Calculated properties

$\mathrm{N_{O}}$ (site 2 of 4) in orthorhombic ordered Hf$_{0.25}$Zr$_{0.25}$Ti$_{0.5}$O$_{2}$ (Cmm2) (1 in 16) was studied in DFT (LDA), where its substitution energy equals 5.62 eV.

$\mathrm{Br_{S}}$ in tetragonal iron diindium tetrasulfide (I4$_{1}$/amd) (1 in 16) was studied in DFT (PBEsol), where its lattice constant a equals 7.459 Å, its lattice constant c equals 10.56 Å, its mean distance from the doped site to its nearest neighbour equals 2.450 Å and its change in volume per atom equals 1.480 %.

The (110) surface plane of orthorhombic NiPdCoMn (Pmm2) (8.5 Å film) was studied in DFT (PBE), where its density of states within about 0.2 eV of the Fermi level equals 0.900 states/eV per atom, its spin polarisation near the Fermi level equals -59.64 % and its largest spin moment on one atom equals 3.974 μB.

Within HSE03, the (11-20) surface of ScGaAlN3 (P3m1) (4.8 Å film) is found to have an electron affinity of 2.72 eV.

Within DFT (PBE), the (11$\bar{2}$0) surface plane of rhombohedral AgCoSi$_{4}$ (R$\bar{3}$m) (3.8 Å film) is found to have a work function of 4.80 eV.

Within HSE06@PBE, tetragonal ordered Cd$_{0.5}$Hg$_{0.5}$I$_{2}$ (P$\bar{4}$m2) is found to have a calculated widest gap near the Fermi level of 2.366 eV and a calculated gap between filled and empty levels of 2.366 eV.

The (11$\bar{2}$0) surface plane of trigonal AlGaNAs (P3m1) (7.1 Å film) was studied in DFT (LDA), where its electron affinity equals 4.19 eV.

In2AlAsSb2 (P3m1) was studied in DFT (r2SCAN), where its density of states within about 0.2 eV of the Fermi level equals 0.022 states/eV per atom.

Within DFT (r2SCAN), the (11$\bar{2}$0) surface plane of rhombohedral NiPdSi$_{4}$ (R$\bar{3}$m) (3.9 Å film) is found to have a work function of 4.42 eV.

$\mathrm{F_{O}}$ in romarchite (tin(II) oxide) (1 in 16) was studied in DFT (LDA), where its density of states within about 0.4 eV of the Fermi level equals 0.068 states/eV per atom.

Within PBE+D3(BJ), $\mathrm{V_{Sn}}^{0}$ (site 4 of 4) in rhombohedral tin monocarbide (R3m) (32-atom cell, C-rich) (remark: doubtful: it includes the strain energy of another functional's geometry) is found to have a formation energy of 5.90 eV.

$\mathrm{Va_{O}}^{0}$ in vanadium(IV) oxide(R) (24-atom cell) was studied in DFT (LDA), where its density of states within about 0.4 eV of the Fermi level equals 0.646 states/eV per atom, its spin polarisation near the Fermi level equals 11.91 % and its largest spin moment on one atom equals 0.484 μB.